Computed values

Compound	Symmetry	Functional	Bulk modulus B$_{0}$ [GPa]
Ga1 Pd5	P-62m	DFT (PBEsol)	194
Mg2SiSeS3	P1	PET-OMAD-S (machine-learned potential)	36
N2 Se1 Te1 Zr4	P-6m2	DFT (PBEsol)	160
Ca1 Si1 Sr1	F-43m	PET-MAD-S 1.6+D3(BJ) (machine-learned potential)	37